CsH (Fd-3m) by HSE06 hybrid DFT → theoretical band gap 2.42 eV [measured: CsH (Fm-3m): band gap = 4.4 eV (at zero pressure)]
Na2MoO4 (Fd-3m) by r2SCAN meta-GGA → net moment 0.00 μB per atom
Li2PS3 (P-31m) by r2SCAN meta-GGA → bulk modulus 40 GPa
Na2AgAuS2 (C2/c) by DFT (PBEsol) → energy of formation -0.62 eV per atom